SrCaCl2Br2 in #2 by SevenNet-l3i5 (machine-learned potential) → S-wave velocity of the polycrystalline material 1.704 km s⁻¹, θD from the mean sound velocity 178.7 K